| Compound | Space group | Method | Remark | ΔEf [eV per atom] |
|---|---|---|---|---|
| Pt₂PdCoSi₄ | Pm | WC | doubtful: it includes the strain energy of another functional's geometry | -0.67 |
| CoNi₂AgAl₄ | Pmmm | DFT (PBE) | - | -0.45 |
| Ag3SI | R3 | PBE+D3(BJ) | - | -0.17 |
| Lu2InGaO6 | P-3m1 | DFT (PBE) | - | -2.32 |